## bare Si(001)-2×1 surface, reaction Si3H8(g) → SiH(SiH3)2* + H* (dissociative adsorption) at the two atoms of one dimer (bare Si and bare Si), 2.36 nm² surface cell
HSE06-D3(BJ)//r2SCAN+rVV10 results
remark: not checked against measurements
adsorption energy of the reactant before it reacts (negative values mean binding): -1.05 eV
energy of the product relative to the separated reactants: -2.92 eV

## EtCpH adsorbed on Ru/Si-terminated CsCl-type RuSi(110), EtCpH: 1-ethylcyclopentadiene
r2SCAN+rVV10//rev-vdW-DF2 results
remark: the same calculation in rev-vdW-DF2 missed its lab check on binding energies
adsorption Gibbs free energy ΔG_ads(T, p) at T = 200 °C and p = 10 Pa, harmonic approximation: -0.12 eV
adsorption Gibbs free energy ΔG_ads(T, p) at T = 300 °C and p = 10 Pa, harmonic approximation: 0.18 eV
adsorption Gibbs free energy ΔG_ads(T, p) at T = 400 °C and p = 10 Pa, harmonic approximation: 0.48 eV

## second transition state in the aqueous cleavage of the Sn-O bond of Sn(CH3)(OH)2-OSn(OH)2CH3 (a cluster model of a tin-oxo resist) by H2SO4, 3 further explicit waters, etchant at 1 mol/L, its parts already together, a path on which the metal first binds the new group; at this point: Sn-O breaks
B3LYP-D4/C-PCM results
Sn–O distance to the leaving group: 3.030 Å
magnitude of the imaginary wavenumber: 65 cm⁻¹

## β-Si3N4(0001) slab carrying 6.0 OH and 6.0 NH surface groups per nm², reaction [C4H12NSi]* + Ru(tmm)(CO)3 → [C4H12NSi]Ru(tmm)(CO)2* + CO (Ru(tmm)(CO)3 = tricarbonyl(trimethylenemethane)ruthenium) at a full inhibitor layer of bis(dimethylamino)dimethylsilane (bound by SiMe2(NMe2)2 + H* → SiC4H12N* + C2H7N; 2.0 per nm²), less one molecule per cell,, lateral cell area 1.50 nm², under 10 Pa of gas
transition-state theory on optB88-vdW//r2SCAN+rVV10 results
remark: not checked against measurements; an unconfirmed saddle; the slab has a lower form; with estimated vibrations
log10(r_net / s⁻¹) per site at 150 °C, competing reactions neglected: -19.7
log10(r_net / s⁻¹) per site at 250 °C, competing reactions neglected: -16.2
log10(r_net / s⁻¹) per site at 350 °C, competing reactions neglected: -13.8

## reaction HCOOH* + Cl* → HCOO* + HCl* on the Mo(111) surface
harmonic transition-state theory on r2SCAN+rVV10//rev-vdW-DF2 results
remark: the same calculation in rev-vdW-DF2 missed its lab check on barriers; freeing the products takes more than this barrier; no saddle, and the path may rise further; a reactant or product has no intact minimum
lg(k_f/s⁻¹) at 200 °C, site-normalised, unit coverages: 0.1
lg(k_f/s⁻¹) at 300 °C, site-normalised, unit coverages: 2.2
lg(k_f/s⁻¹) at 400 °C, site-normalised, unit coverages: 3.7

## amorphous Si4O5N2, one Ar atom, at one cell's bottleneck, in a ring of 7 Si, 3 N and 4 O atoms, centred 2.15 Å from the nearest atom of the undisturbed glass, closest contact Ar to O 2.57 Å, at the transition state
r2SCAN+rVV10 results
remark: a learned potential made the glass
maximum guest harmonic frequency in the frozen-host approximation: 280 cm⁻¹
2nd highest harmonic normal-mode frequency of the gas species with the glass network fixed: 170 cm⁻¹

## clean W(110), reaction Hf(NMe2)4 → C8H23HfN4* + H* (by C-H scission; Hf(NMe2)4 = tetrakis(dimethylamido)hafnium) at a full inhibitor layer of 1,2,4-triazole (bound by triazole → C2H3N3*; 2.7 per nm²), less one molecule per cell,, lateral cell area 1.48 nm², under 10 Pa of gas
transition-state theory on r2SCAN+rVV10 results
remark: not checked against measurements; with estimated vibrations
Arrhenius activation energy of the reaction from the adsorbed state at 250 °C: 0.78 eV
log10 of the frequency factor for reaction of the adsorbed molecule in s⁻¹ at 250 °C: 13.1
log10 of the first-order rate constant for reaction of the adsorbed species, in s⁻¹, at 250 °C: 5.6
log10 of the reverse rate constant in s⁻¹ at 250 °C: -1.7
log10 of the reactive sticking coefficient at 250 °C: 0.0

## In-Ga-Zn oxide (amorphous, 2:3:1 metal atomic ratio), 12 O atoms (those within 4 Å of the defect) at interstitial H (charge -1; as H on metal; nearest metals Ga at 1.8 Å, In at 2.0 Å, Ga at 2.8 Å, Ga at 3.0 Å and Ga at 3.2 Å)
r2SCAN results
remark: not checked against measurements; a learned potential made the glass; usually not the lowest form at this charge; without the cell's charged background, about 0.2 eV higher per unit of positive charge
mean O 1s ΔBE (initial state, same atoms, defective minus defect-free): -0.24 eV

## isolated system of two neutral boron atoms, lowest state found, referenced to the free atoms
scalar-relativistic r2SCAN results
remark: not checked against measurements
interatomic potential energy U(r) at r = 1.2 Å: -0.800 eV
interatomic potential energy U(r) at r = 1.3 Å: -2.535 eV

## 2H-MoS2 (space group P63/mmc), vanadium (V, which isn't a vacancy) on Mo's site, with the pure elements as reservoirs
r2SCAN+rVV10 with HSE06 band edges results
remark: not checked against measurements
formation energy for E_F in the middle of the band gap: -0.50 eV
thermodynamically stable charge state at E_F = E_VBM + E_g/2: -1 e

## the gas-phase dissociative ionization e⁻ + RhCp(C2H4)2 → Rh(C2H4)2 + Cp⁺ + 2 e⁻
ωB97M-V//ωB97X-D3(BJ) results
remark: not checked against measurements
thermodynamic threshold energy at 0 K: 11.65 eV

## bare Pt(111), reaction SiMe2(NMe2)2 → SiMe2(NMe2)* + NMe2* (SiMe2(NMe2)2 = bis(dimethylamino)dimethylsilane), 1.07 nm² cell
rev-vdW-DF2//r2SCAN+rVV10 results
remark: r2SCAN+rVV10 missed its lab check on barriers; its electronic state is in doubt
surface reaction barrier starting from the adsorbed state: 0.99 eV
E_TS relative to the separated reactants: -0.59 eV

## Sc4Ir7Si6 (space group Im-3m), geometry optimized at the r²SCAN level
LAK results
areal ballistic conductance for transport normal to the (001) plane: 0.295 ×10¹⁵ S/m²
areal ballistic conductance for transport normal to the (110) plane: 0.313 ×10¹⁵ S/m²
areal ballistic conductance for transport normal to the (111) plane: 0.318 ×10¹⁵ S/m²

## In-Ga-Zn oxide (amorphous, 5:1:6 metal atomic ratio), In atom (bonded to 5 O and 1 H; to 6 O without the defect; 2.08 Å from the defect) at an O vacancy holding two H (charge 0; as two H on metals; the missing O was bonded to 3 In; nearest metals In at 2.0 Å, In at 2.4 Å, In at 2.5 Å, In at 2.6 Å and In at 3.1 Å)
LAK on r2SCAN geometries results
remark: such values missed their lab check, which had only other elements; a learned potential made the glass; includes a lasting rearrangement of the glass
¹¹⁵In NQCC (C_Q): 243 MHz

## gas-phase reaction Zr(CH3O)(MeCp)2(CH3) → Zr(CH3O)(MeCp)(CH3) + MeCp
ωB97M(2)//PBE0-D3(BJ) results
remark: not checked against measurements
heat of reaction, ΔH, at 298 K: 399.3 kJ mol⁻¹

## a-InGaZnO4 at a low density of 4.75 g/cm³, In atom (bonded to 5 O at 2.08 to 2.27 Å), quenched structure 8, no defects
HSE06 on r2SCAN geometries results
remark: such values missed their lab check, which had only other elements; a learned potential made the glass
¹¹⁵In NQCC (C_Q): -167 MHz

## reaction Mo(CO)5(PF3)(g) + e⁻ → Mo(CO)5⁺(g) + PF3(g) + 2e⁻
B2GP-PLYP-D3(BJ)//ωB97X-D3(BJ) results
remark: not checked against measurements
thermodynamic threshold energy at 0 K: 10.19 eV

## amorphous indium-zinc oxide (1:1 In:Zn), O atom (neighbours Zn at 1.94 Å (which has 4 O), Zn at 1.97 Å (4 O), In at 2.13 Å (6 O); 2.43 Å from the defect) at an O vacancy (charge +2; the missing O was bonded to 4 In; nearest metals In at 2.1 Å, In at 2.3 Å, In at 2.3 Å, In at 2.6 Å and Zn at 3.0 Å), smeared by 1 eV, energy axis anchored to the peak position measured for ZnO
r2SCAN with half a core hole results
remark: such values missed their lab check; a learned potential made the glass
onset energy of the oxygen K-edge NEXAFS spectrum at the 0.25 Mb level: 530.82 eV
center of gravity of the O K-edge absorption from 528 to 548 eV: 538.30 eV
energy position of peak 1 of 2 in the O K-edge X-ray absorption near-edge structure: 533.2 eV
photon energy of O K-edge absorption peak 2 of 2: 538.0 eV

## In-Ga-Zn oxide (amorphous, 4:2:3 metal atomic ratio), O atom (bonded to 2 In, 1 Ga and 1 Zn; 3.16 Å from the defect) at an O vacancy (charge 0; the missing O was bonded to 3 In; nearest metals In at 1.5 Å, In at 2.1 Å, In at 2.5 Å, Zn at 2.8 Å and Zn at 3.3 Å)
r2SCAN results
remark: such values missed their lab check; a learned potential made the glass
¹⁷O quadrupole coupling C_Q (eQV_zz/h): 2.66 MHz
asymmetry parameter η of the electric field gradient tensor: 0.61

## LaF3(0001) surface, reaction La* + 3 F* + Sn(acac)2(g) → La vacancy + LaF2(acac)(g) + SnF(acac)(g) at a top La atom (originally bonded to 9 F), 1.33 nm² surface cell
HSE06-D3(BJ)//r2SCAN+rVV10 results
remark: r2SCAN+rVV10 missed its lab check on which materials etch
net reaction energy per atom removed: 5.15 eV

## In-Ga-Zn oxide (amorphous, 1:1:2 metal atomic ratio), In atom (bonded to 5 O at 2.08 to 2.27 Å), quenched structure 4, no defects
HSE06 on r2SCAN geometries results
remark: such values missed their lab check, which had only other elements; a learned potential made the glass
¹¹⁵In NQCC (C_Q): -125 MHz

## gallium(III) nitride, ruthenium atom occupying a gallium lattice site (Ru_{Ga}), μ_tot(q = +1) = 0 μB, μ_tot(q = 0) = 1 μB
HISS results
remark: such values missed their lab check
full width at half maximum of the emission band at 0 K for electron capture at charge +1: 0.48 eV
emission FWHM at 0 K for hole capture in charge state 0: 0.47 eV

## *CoH(PF3)3 → *Co(PF3)3 + *H on the Al/Co-terminated CoAl(110) facet
harmonic transition-state theory on r2SCAN+rVV10//rev-vdW-DF2 results
remark: the same calculation in rev-vdW-DF2 missed its lab check on barriers; the program warned about an electronic state; the slab's lower magnetic state isn't used; a reactant or product has no intact minimum
log₁₀(k_−1/s⁻¹), reverse step, per site with θ = 1 for each reacting adsorbate, T = 300 °C: 8.1

## H-elimination step cyclo[C(CH2CH2)CHCHCHCH]* → cyclo[C(CHCH2)CHCHCHCH]* + H* on an Ru(10-11) slab
rev-vdW-DF2 results
remark: not checked against measurements
reaction energy at infinite separation of the adsorbed species: -0.75 eV